First-principles data

cobalt monosilicide in P6_3/mmc, started as wurtzite by PW91 (remark: doubtful: it includes the strain energy of another functional's geometry) → total energy with respect to the P213 structure 639.0 meV atom⁻¹